fluorinated α-Al2O3(0001), with 15.3 bridging F per nm², surface Al atom (bonded to 2 F and 3 O, and to N of the adsorbate; 0.8 Å below the adsorbate-free surface's top heavy atom; one of 2 alike) beside reacted NH (turned into FHN (with F from the slab, on Al)), coverage 0.73 per nm² / HSE06 ΔSCF on r²SCAN+rVV10 geometries (remark: its lab check passed, but had no case like this; its calibration, in a metal, may not carry over; other products may be lower) / core-level Al 2p3/2 binding energy (from the vacuum level of the adsorbate-free surface, calibrated to one measured line): 81.22 eV
amorphous HfO2 with 6.7 OH/nm², tetrakis(dimethylamido)hafnium adsorbed on a full inhibitor layer of ethanol (bound by EtOH + OH* → C2H5O* + H2O; 5.9 per nm²), less one molecule per cell,, surface cell area 1.19 nm² / transition-state theory on ωB97M-V//r²SCAN+rVV10 (remark: not checked against measurements; one patch of a glass that a learned potential made; with estimated vibrations) / Arrhenius activation energy of molecular desorption (250 °C): 0.85 eV / log10 of the rate constant of molecular desorption in s⁻¹ (150 °C): 8.9 / log10 of the rate constant of molecular desorption in s⁻¹ (250 °C): 10.9 / log10 of the rate constant of molecular desorption in s⁻¹ (350 °C): 12.2
gas-phase reaction MoO2F2 → MoO2F + F / PBE0-D3(BJ) / bond dissociation enthalpy at 298 K: 538.9 kJ/mol / reaction entropy at 298 K and 1 bar: 152 J/(mol K)
Ga2O3 in the amorphous state, defectless / LAK on r²SCAN geometries (remark: such values missed their lab check; a learned potential made the glass) / mean size of the quadrupole coupling C_Q of ⁷¹Ga (highest of 4 quenched samples): 17.4 MHz / scatter (1σ) of the mean size of the quadrupole coupling C_Q of ⁷¹Ga (over 4 quenched samples): 0.6 MHz